Simulation summary

Task: estimate the DFT-r2SCAN result for L12 Co3Ta in Pm-3m (pressure: 4.5 GPa).
Answer: density of states within about 0.2 eV of the Fermi energy 0.673 states/eV per atom and mean Fermi speed 3.061 10⁵ m/s

Task: estimate the DFT-PBEsol result for Pt5Rh3 in I4/mmm (+1% biaxial strain in the (001) plane, other dimensions held).
Answer: mean NN distance 2.747 Å, minimum distance from Pt to its nearest neighbors 2.747 Å and longest Pt–neighbour distance in the first coordination sphere 2.763 Å